Simulation summary

thortveitite-type In2Si2O7, silver interstitial (Ag_i) by the study of a defect (r2SCAN, against HSE06's band edges) => ΔE_f of the defect at midgap under optimal growth conditions for its formation 2.23 eV, ΔE_f of the interstitial (E_F at mid-gap, μ of the pure element) 2.23 eV
hexagonal Dy2O3 by r²SCAN => incompressibility 158 GPa [experiment: Dy2O3 (Ia-3): bulk modulus 150 GPa (293 K)]
TlSe-type GaInSe2 (space group I4/mcm, tetragonal) by r²SCAN => computed band gap 0.00 eV
Hg3TeSe2 (space group Cc, monoclinic) by r²SCAN => computed band gap 0.00 eV
HgCu2GeTe2Se2 (space group C2, monoclinic) by a learned potential, on slabs that it relaxed and DFT didn't => mean surface energy γ of the equilibrium morphology (slabs relaxed by ML force field, not by DFT) 0.48 J/m², percentage area of the dominant form in the equilibrium habit, from slabs optimised with a machine-learned interatomic potential and not DFT 23 %, flatness of the Wulff construction from slabs optimized with a machine-learned interatomic potential and not with DFT 1.22, elongation of the equilibrium crystal shape from slabs relaxed with a machine-learned potential rather than DFT 1.01, sphericity of the equilibrium crystal shape from slabs relaxed with a machine-learning potential rather than DFT 0.94
Zr4PdCd (space group P4/mmm), (102) surface by r²SCAN => workfunction 3.95 eV
NaAu2Zn3 (space group P6/mmm) by r²SCAN => ρ 9.38 g/cm³, formation energy with respect to competing phases 32 meV/atom, cohesive energy E_c 2.32 eV per atom, density of states at the Fermi level 0.36 per eV per atom
Hg7Cd24RhTe32 (space group P-43m) by r2SCAN+rVV10 => total magnetic moment per atom 0.00 μB/atom
CoY3O6 (space group Cmc2_1, orthorhombic) by HSE (remark: the magnetic order is undecided) => total magnetic moment per atom 0.40 μB/atom
CuNbTi (space group P4/nmm, tetragonal) by r²SCAN => ρ 7.33 g/cm³, formation energy with respect to competing phases 21 meV/atom, cohesive energy E_c 5.08 eV per atom, density of states at the Fermi level 0.88 per eV per atom
M'-TaYO4 (space group P2/c, monoclinic), gallium substituting for tantalum (Ga_Ta) by the study of a defect (r2SCAN, against HSE06's band edges, with one trapped carrier's self-interaction removed) => ΔE_f of the defect at midgap under optimal growth conditions for its formation 0.71 eV
SnNi2Mg (space group P6_3/mmc, hexagonal), no spin by r²SCAN => E_f -0.20 eV per atom
(011) Au5Li6Na surface (space group Immm, orthorhombic) by r²SCAN => workfunction 2.46 eV
GaCd2CuTe4 (space group I-4, tetragonal), carriers: electrons by HSE06 with spin-orbit coupling where it matters, at 300 K => conduction-band DOS effective mass from HSE06 0.09 m_e
Ta3Bi7O18 (space group P1, triclinic), sodium interstitial (Na_i) by the study of a defect (r2SCAN, against HSE06's band edges) => ΔE_f of the defect at midgap under optimal growth conditions for its formation 0.88 eV, ΔE_f of the interstitial (E_F at mid-gap, μ of the pure element) -1.17 eV
Pt2MnTi (space group P4/mmm, tetragonal) by r²SCAN => incompressibility 194 GPa